DFT results

GaN, calcium–sulfur defect pair (Ca_Ga–S_N), charge +1, spin 1/2, about Cs symmetry, nucleus: S with 3 Ga at 2.23 to 2.24 Å and 1 Ca at 2.53 Å, part of the defect, 3.55 Å from the atom with the most spin by r²SCAN on HSE06 geometries (remark: the isotropic part lacks core polarization) => A_iso(³³S) -0.23 MHz, uniaxial hyperfine constant (A∥ − a)/2 of sulfur-33 0.74 MHz
monoclinic HfO2 [P21/c], sulfur–tantalum defect pair (S_O–Ta_Hf), charge -1, spin 1, on the O site with 3 Hf at a mean 2.08 Å, about C1 symmetry, nucleus: S with 1 Ta at 2.33 Å, 3 Hf at 2.37 to 3.07 Å and 1 O at 2.68 Å, part of the defect, 2.33 Å from the atom with the most spin by PBEsol on HSE06 geometries (remark: the isotropic part lacks core polarization) => A_iso(³³S) -4.50 MHz, uniaxial hyperfine constant (A∥ − a)/2 of sulfur-33 -0.61 MHz